Within r²SCAN+rVV10, the reaction O-Hf(C5H5)(NMe2)2* + MeOH → O-Hf(C5H5)(NMe2)(OMe)* + HNMe2 (co-reactant's ligand exchange; following O-H* + HfCp(NMe2)3 → O-Hf(C5H5)(NMe2)2* + HNMe2; the grafted Hf is bonded to one O of the surface) on SiO2(101) surface (α-cristobalite) bearing 4.9 OH/nm² as single silanols (1.63 nm² simulation cell) (remark: this method missed its lab check on barriers; a higher saddle may lie on the way; a lower path may exist; the saddle covers only part of the step) is found to have an activation energy from the adsorbed state of 0.54 eV, a TS energy vs. separated reactants of -0.30 eV and a reverse barrier height with respect to the products in their adsorbed state of 0.48 eV.